According to DFT (r2SCAN), GaV₃Mo₁₆S₃₂ (space group No. 215) has a formation energy from the elements of -0.92 eV per atom.

According to DFT (r2SCAN), Sc₃C₄ (space group No. 123) has a formation energy from the elements of -0.55 eV per atom.

According to DFT (r2SCAN), ZrPd2Pt (space group Cmcm) has a formation energy from the elements of -0.95 eV per atom.

At the r²SCAN+U level, Y₂Ni₂O₅ (space group No. 2) shows a formation energy from the elements of -2.65 eV per atom.